{"formula": "Sc4HfGa5", "sg": "P4/mmm", "xc": "r2SCAN", "formation enthalpy [eV atom⁻¹]": -0.59}
{"formula": "monoclinic Cs3Sc2USe6", "sg": "C2/m", "xc": "r2SCAN+rVV10", "formation enthalpy [eV atom⁻¹]": -1.77}
{"formula": "elpasolite Cs2NaEuCl6", "xc": "r2SCAN+rVV10", "formation enthalpy [eV atom⁻¹]": -2.38}
{"formula": "Rb2AsHCl6", "sg": "Cm", "xc": "r2SCAN+rVV10", "formation enthalpy [eV atom⁻¹]": -1.44}
{"formula": "Nd3Os", "sg": "Pnma", "xc": "r2SCAN", "formation enthalpy [eV atom⁻¹]": -0.12}
{"formula": "rhombohedral YAlCO", "sg": "R-3m", "xc": "r2SCAN", "formation enthalpy [eV atom⁻¹]": -1.85}
{"formula": "WMoTeSe2S", "sg": "P3m1", "xc": "r2SCAN+rVV10", "formation enthalpy [eV atom⁻¹]": -0.57}
{"formula": "orthorhombic Ag4Ir6O19", "sg": "Imm2", "xc": "r2SCAN", "formation enthalpy [eV atom⁻¹]": -0.57}
{"formula": "PuH2Cl", "sg": "R-3m", "xc": "r2SCAN+rVV10", "formation enthalpy [eV atom⁻¹]": -1.25}
{"formula": "tetragonal TbIr2Ge2", "sg": "P4/nmm", "xc": "r2SCAN", "formation enthalpy [eV atom⁻¹]": -0.85}
{"formula": "triclinic C15H14O2S", "sg": "P-1", "xc": "r2SCAN+rVV10", "formation enthalpy [eV atom⁻¹]": -0.13}
{"formula": "monoclinic RbKTl2Br4", "sg": "P2/m", "xc": "r2SCAN+rVV10", "formation enthalpy [eV atom⁻¹]": -1.44}
{"formula": "rhombohedral HgGe2I4", "sg": "R-3m", "xc": "r2SCAN+rVV10", "formation enthalpy [eV atom⁻¹]": -0.22}
{"formula": "NpAm(PO4)2", "sg": "P-1", "xc": "r2SCAN", "formation enthalpy [eV atom⁻¹]": -3.06}
{"formula": "cubic K3PoF", "sg": "Pm-3m", "xc": "r2SCAN+rVV10", "formation enthalpy [eV atom⁻¹]": -1.89}
{"formula": "monoclinic Rb2Rh2NpS6", "sg": "C2/m", "xc": "r2SCAN", "formation enthalpy [eV atom⁻¹]": -1.23}
{"formula": "RuIrGa2", "sg": "P4/mmm", "xc": "r2SCAN", "formation enthalpy [eV atom⁻¹]": -0.43}
{"formula": "monoclinic Ca2PbHgCl8", "sg": "P2/m", "xc": "r2SCAN+rVV10", "formation enthalpy [eV atom⁻¹]": -1.93}
{"formula": "monoclinic Mg3FeAl12Si4O24(BO3)4", "sg": "Pm", "xc": "r2SCAN+U", "formation enthalpy [eV atom⁻¹]": -3.17}
{"formula": "rhombohedral C24H31BN9Tl", "sg": "R3m", "xc": "r2SCAN+rVV10", "formation enthalpy [eV atom⁻¹]": -0.06}
{"formula": "orthorhombic BaAg7Al5", "sg": "Imm2", "xc": "r2SCAN", "formation enthalpy [eV atom⁻¹]": -0.14}
{"formula": "tetragonal MgCo2Al3", "sg": "P4/mmm", "xc": "r2SCAN", "formation enthalpy [eV atom⁻¹]": -0.32}
{"formula": "monoclinic Sr6TeSe2S3", "sg": "C2/m", "xc": "r2SCAN+rVV10", "formation enthalpy [eV atom⁻¹]": -2.35}
{"formula": "trigonal TlTaO3", "sg": "P-31c", "xc": "r2SCAN+rVV10", "formation enthalpy [eV atom⁻¹]": -2.48}